DFT results

Crystal & Symmetry & Theory & Median of the optical transition energies [eV] \\
\hline
TaTlF8 & #38 & SCAN & 9.421 \\